At the derived from DFT (r²SCAN) level, As2 Cd2 O7 [C2/c] shows a starting DFT (r2SCAN) gap for G0W0 of 2.58 eV.
At the derived from DFT (r²SCAN) level, In2Si2O7 [C2/m] shows a starting DFT (r2SCAN) gap for G0W0 of 3.65 eV.
According to derived from DFT (r²SCAN), RbInTe2 [I4/mcm] has a starting DFT (r2SCAN) gap for G0W0 of 1.53 eV.
According to derived from DFT (r²SCAN), Ag2 Hg1 Se4 Si1 [I4̄] has a starting DFT (r2SCAN) gap for G0W0 of 0.70 eV.
At the DFT (r²SCAN) level, murdochite-type Ni₆MnO₈ (start: r²SCAN) shows a starting DFT (r2SCAN) gap for G0W0 of 1.91 eV.
At the derived from DFT (r²SCAN) level, Mg1 N2 Sn1 [I4̄2d] shows a starting DFT (r2SCAN) gap for G0W0 of 1.50 eV.